Computed values

Q: What does r²SCAN, from the optical spectrum give for HgRuSc2 (space group #123)?
A: The plasma frequency of the Drude term is 5.38 eV.